{"formula": "CuGe3Te4", "sg": "Cmmm", "xc": "DFT (PBE)", "E_f [eV atom⁻¹]": -0.03}